Calculated properties

At the r2SCAN with HSE06 band edges level, Mg_Cu in Cu₂CdSnSe₂S₂ (space group C2) shows a (+/0) thermodynamic transition level above the valence band edge of 0.85 eV and a (+/0) thermodynamic transition level below the conduction band edge of 0.01 eV. At the r2SCAN with HSE06 band edges level, C on N's site in Hf2N2Se (space group P63/mmc) shows a (0/−) thermodynamic transition level above the valence band edge of 0.27 eV and a (0/−) thermodynamic transition level below the conduction band edge of 1.20 eV. At the HSE level, N on O's site next to Y on Hf's site in monoclinic HfO2 (space group P21/c) shows a pair binding energy (isolated defects minus complex) for N_O⁴⁺ + Y_Hf⁻ ⇌ (N_O-Y_Hf)³⁺ of 1.22 eV and a pair binding energy (isolated defects minus complex) for N_O⁻ + Y_Hf⁻ ⇌ (N_O-Y_Hf)²⁻ of -0.42 eV. According to r²SCAN, a random alloy of Co0.746Al0.254 (space group Fm-3m) has a formation enthalpy of -0.12 eV per atom. At the r²SCAN level, the Mg_Mn + Mn_Mg antisite pair in MgMnGe (space group P4/nmm) (charge: 0) shows an energy cost of swapping two nearby atoms of 0.91 eV. According to r²SCAN, the (100) surface plane of Ba₅Si₃ (space group P4/ncc) (Ba termination above Ba and Si) has an E_vac − E_F of 2.09 eV. At the r2SCAN with HSE06 band edges level, Hᵢ in Cu₃PSe₃S (space group Cm) shows a (+/−) thermodynamic transition level above the valence band edge of 0.51 eV and a (+/−) thermodynamic transition level below the conduction band edge of 0.62 eV. At the r2SCAN with HSE06 band edges level, S on Zn's site in Zn3BeS4 (space group I-42m) (site 4d at 0 0.5 0.25) shows an emission FWHM at 300 K for hole capture in charge state -1 of 0.55 eV. According to r2SCAN+rVV10 with HSE06 band edges, Li_Mg in Mg₂CdZnSe₄ (space group I4̄2m) (remark: further charges may be stable) has a zero-phonon line (ZPL) for electron capture at q = 0 of 2.05 eV, a d_FC (electron capture, initial charge state 0) of 0.51 eV, an avg. phonon energy (e⁻ capture at q = 0) of 25 meV, a lower bound on the Huang–Rhys factor S for electron capture in charge state 0 of 20.1, a classical energy barrier to non-radiative electron capture by the defect in charge state 0 of 1.15 eV and a photoluminescence peak energy for radiative recombination of a conduction-band electron with the defect in charge state 0 of 1.53 eV. According to r²SCAN, the (001) surface plane of monoclinic Ba₂MgSi₂O₇ (Ba termination above O, from the bulk band edges) has an EA of 1.16 eV. At the r²SCAN level, the (010) surface plane of Cu₃Co(PO₄)₄ (space group Pm) (2 O termination above Cu₂P₂O₄) shows an E_vac − E_F of 8.25 eV. According to r2SCAN with HSE06 band edges, interstitial Hf in Hf3SiO8 (space group I-42m) (remark: further charges may be stable) has a (4+/2+) thermodynamic transition level above the valence band edge of 3.88 eV, a (4+/2+) thermodynamic transition level below the conduction band edge of 2.44 eV, a (2+/+) thermodynamic transition level above the valence band edge of 5.05 eV, a (2+/+) thermodynamic transition level below the conduction band edge of 1.27 eV, a (+/0) thermodynamic transition level above the valence band edge of 5.17 eV and a (+/0) thermodynamic transition level below the conduction band edge of 1.15 eV. At the r²SCAN level, Ag₆MnF₁₂ (space group R3̄) shows a theoretical band gap in the semiconducting spin channel of 1.99 eV. According to r²SCAN, the (100) surface plane of CsNdP₄O₁₂ (space group P2₁) (O termination above O and P) (remark: 4f levels left out) has a height of occupied surface states above the valence-band maximum (VBM) of 0.96 eV and a directionally averaged tensile surface stress of 0.7 N/m. At the r2SCAN+rVV10 with HSE06 band edges level, Br_Se in CuAlP₂Se₆ (space group R3) (on the 9b lattice site at 0.01, 0.35, 0.15) shows a no-phonon line energy for hole trapping by the defect in charge state -1 of 1.14 eV, a structural relaxation energy after a defect of charge -1 captures a hole of 0.24 eV, an average phonon energy for hole capture in charge state -1 of 14 meV, a lower-bound Huang-Rhys factor for capture of a hole by the defect with charge -1 of 17.6, a classical hole capture barrier (q = -1) of 0.84 eV and a PL peak position for radiative hole capture by the -1 charge state of 0.90 eV. At the r2SCAN with HSE06 band edges level, F_O in ZnGaAlO₄ (space group Imma) (Wyck. 8h, x/a = 0, y/b = 0.03, z/c = 0.24) shows a (+/0) thermodynamic transition level above the valence band edge of 5.05 eV and a (+/0) thermodynamic transition level below the conduction band edge of 0.05 eV.